formula  functional  remark  decadic logarithm of Keq at 25 °C
formation of [GeCl(OH)4]⁻ from [Ge(OH)5]⁻, Cl⁻ and H⁺ in aqueous solution with release of H2O  PBE0-D3(BJ)/SMD//B3LYP-D4 with no outer waters and a literature proton hydration energy  not checked against measurements, and ωB97M-V/SMD's mean absolute error on binding constants is 8.1 log units  13.7